Computed values

| crystal | symmetry | case | theory | remark | result |
|---|---|---|---|---|---|
| ordered Si0.5Sn0.5 | #69 | neutral Sn vacancy, 32-site supercell, μ_Sn at the Sn-rich limit | r²SCAN+D3(BJ)+SOC | doubtful: it includes the strain energy of another functional's geometry | formation energy E_f 1.68 eV |
| CuP4(0 1 0) slab | #14 | 9.7 Å thick film | WC | doubtful: it includes the strain energy of another functional's geometry | surface energy per unit area 0.73 J m⁻² |
| Ag2SO3 | P21/c | (001) surface, 9.4 Å film | hybrid DFT (HSE06) | - | mean NN distance 1.763 angstrom; geometric slab thickness excluding atomic radii 9.233 angstrom; separation of the closest pair of atoms 1.472 angstrom |
| Ni2Ge3O8(1 1 0) slab | #12 | 14.6 Å thick film | vdW-DF2 | - | electron affinity χ 5.88 eV |
| scheelite WCaO4(1 0 1) slab | - | 9.5 Å thick film | DFT (r2SCAN) | - | ionization energy 6.38 eV |
| Ga5NPAs3(0 1 0) slab | #8 | 5.7 Å thick film | SG4 | doubtful: it includes the strain energy of another functional's geometry | surface energy per unit area 0.71 J m⁻² |
| Sn2PtS2Se4 | P3m1 | neutral S-on-Se antisite (site 3 of 4), 63-atom cell | HISS | - | theoretical largest energy gap near the Fermi level 1.048 eV; theoretical electronic gap between occupied and empty levels 1.048 eV |
| chalcopyrite CdGeP2 | I-42d | Fe substituting for Ge, 1 in 8 | hybrid DFT (HSE06) | doubtful: it includes the strain energy of another functional's geometry | substitution energy E_sub 2.17 eV |
| GaNiPt4 | #65 | - | PET-OMat-S (machine-learned potential) | - | lowest zone-center optical phonon frequency (negative if imaginary) 84.09 cm^-1 |
| WTi2(0 1 0) slab | #11 | 6.7 Å thick film | N12 | doubtful: it includes the strain energy of another functional's geometry | surface energy per unit area 2.40 J m⁻² |
| Ag3As2O8 | #2 | - | r²SCAN+D3(BJ)-ATM | - | N(E) within ~0.4 eV of EF 0.317 states/eV per atom |
| NiCoFe2Sn4Zr4 | #75 | - | PET-OMat-S (machine-learned potential) | - | polycrystalline shear wave velocity 2.733 km s⁻¹; Debye temperature (elastic) 344.6 K |
| HfGeO4 | #88 | Ir replacing Ge, 12.5% Ir substitution | optB88-vdW | - | total magnetization of the cell 1 μB; maximum site-projected spin moment 0.603 μB |
| laitakarite (Bi4Se3) | R-3m | - | vdW-DF2 | - | theoretical electronic gap between occupied and empty levels 0.000 eV |
| Mn3N2 | #123 | Lu replacing Mn (14-fold site), 1 out of 24 | SCAN+rVV10 | - | N(E) within ~0.4 eV of EF 0.393 states/eV per atom; spin polarization around the Fermi energy -4.01 %; total magnetization of the cell 4.001 μB; maximum site-projected spin moment 3.346 μB |
| InSbGeTe4 | #160 | free-standing 2D crystal, 1 monolayer | r²SCAN+rVV10 | - | mean NN distance 2.944 angstrom; vertical distance between the top and bottom atoms 10.57 angstrom; lattice parameter a 4.245 angstrom |
| AuCo3Sb12 | #148 | neutral Au on the Sb site (next to 2 Co), simulation box of 32 atoms | DFT (PBEsol) | - | N(E) within ~0.4 eV of EF 0.360 states/eV per atom |
| NiPt2(0 0 1) slab | #139 | 22.0 Å thick film | HSEsol | - | magnetic moment per atom 0.58 μB per atom |
| NbMoW2 | Imm2 | - | DFT (PBEsol) | - | V/N 16.0 Å^3/atom |
| Pd3Nb13 | #38 | Mo replacing Nb (site 5 of 7), 1 out of 26 | hybrid DFT (HSE06) | - | N(E) within ~0.4 eV of EF 0.677 states/eV per atom |
| Pt2Mo5Nb | #115 | neutral Nb vacancy, simulation box of 32 atoms | hybrid DFT (HSE06) | - | N(E) within ~0.4 eV of EF 0.759 states/eV per atom |
| Sc4P3N | #221 | - | PET-OMat-S (machine-learned potential) | - | enthalpy of formation -1.36 eV atom⁻¹ |
| Co7Zr4Ge6 | #229 | neutral Zr on the Co site (6-fold site), 34-atom host supercell, chemical potentials taken from the elemental phases | SevenNet-0 (machine-learned potential) | - | formation energy E_f 0.25 eV |
| GaTlO2 | #46 | - | HSE03 | - | theoretical largest energy gap near the Fermi level 3.156 eV; theoretical electronic gap between occupied and empty levels 3.156 eV |
| ordered AlP0.5As0.5 | #122 | - | PET-MAD-S 1.6 (machine-learned potential) | - | stiffness matrix element C44 56.94 GPa; max. Γ phonon freq. (computed cell) 417.5 cm^-1; Poisson's ratio (Hill) 0.249; empirically predicted hardness HV 6.593 GPa; polycrystalline longitudinal sound velocity 6.538 km s⁻¹; polycrystalline shear wave velocity 3.778 km s⁻¹ |
| NbCr4Ga | F-43m | - | hybrid DFT (HSE06) | - | N(E) within ~0.4 eV of EF 0.350 states/eV per atom |
| InKP | #12 | neutral In vacancy, simulation box of 36 atoms | r²SCAN+D4 | - | theoretical largest energy gap near the Fermi level 0.458 eV; theoretical electronic gap between occupied and empty levels 0.000 eV |
| RuNbZrC(11-20) slab | #187 | 6.2 Å thick film | r²SCAN+SOC | - | N(E) within ~0.2 eV of EF 0.554 states/eV per atom |
| PtCs2F4Cl2(1 0 0) slab | #139 | 13.9 Å thick film | HSE12 | - | ionization energy 8.18 eV |
| ZnTiN2 | Pna21 | - | DFT (r2SCAN) | - | enthalpy of formation -1.07 eV atom⁻¹ |
| Ni4CoFe | #25 | neutral Ni on the Fe site, 36-atom host supercell, chemical potentials taken from the elemental phases | MACE-MPA-0 (machine-learned potential) | - | formation energy E_f 0.08 eV |
| Pt3Fe2(1 0 0) slab | #43 | 4.6 Å thick film | DFT (r2SCAN) | - | N(E) within ~0.2 eV of EF 0.736 states/eV per atom; spin polarization around the Fermi energy -49.51 %; maximum site-projected spin moment 3.445 μB |